DFT results

[MACE-MPA-0 (machine-learned potential)] ordered CdS0.2Se0.2Te0.6 [R3m]: shear modulus (VRH average) = 12.85 GPa, isotropic Young's modulus in the Voigt–Reuss–Hill (VRH) scheme = 34.53 GPa, elastic modulus C11 = 58.15 GPa, elastic modulus C12 = 27.45 GPa, elastic modulus C13 = 23.62 GPa, elastic modulus C33 = 65.23 GPa
[DFT (PBEsol)] BCu2GaS4 [I-4]: harmonic average of the effective mass of holes over crystal directions = 0.858 m_0, shear modulus (VRH average) = 49.01 GPa, isotropic Young's modulus in the Voigt–Reuss–Hill (VRH) scheme = 127.2 GPa, elastic modulus C11 = 147.2 GPa, elastic modulus C12 = 81.60 GPa
[r²SCAN+D3(BJ)] S5Sb4 [P21], 2 GPa: a-axis lattice constant = 6.696 Å, cell parameter along the b axis = 11.62 Å, unit-cell edge length c = 6.634 Å, D_calc = 4.586 g/cm^3, avg. NN distance r_NN = 2.438 Å, minimum first-shell distance around Sb = 2.425 Å
[PET-OMat-S (machine-learned potential)] In3SbTe2 [Immm], at 0.5 GPa: frequency of the lowest Γ-point optical mode (negative values denote imaginary frequencies) = 31.93 cm-1
[r2SCAN meta-GGA] Mg3HgSe4 [R-3m]: formation energy per atom = -1.08 eV atom⁻¹
[DFT (PBEsol)] Al2ZrO5 [Cmcm] (remark: without LO-TO splitting): maximum zone-center phonon frequency (no LO-TO splitting) = 837 cm-1
[r²SCAN+D3(BJ)] AlGaTe3 [Cmc21]: calculated band gap E_g = 1.10 eV
[HSE06 hybrid DFT] Cu2S2SiTe2Zn [Fmm2]: calculated band gap E_g = 1.01 eV